At the rev-vdW-DF2//r²SCAN+rVV10 level, the reaction OH* + aniline → NHPh* + H2O on (0001) face of 4H-SiC with a single OH on every outermost silicon (simulation cell cross-section 0.98 nm²) (remark: not checked against measurements; on the hexagonally stacked one of this polytype's two terraces) shows an adsorbed-product state energy with respect to the isolated reactants of 0.72 eV, an energy of the separated products relative to the separated reactants of 1.27 eV, a ΔE_r for non-interacting reactants going to non-interacting products, with the surface annealed of 1.17 eV and a ΔE_des (gaseous product) of 0.54 eV.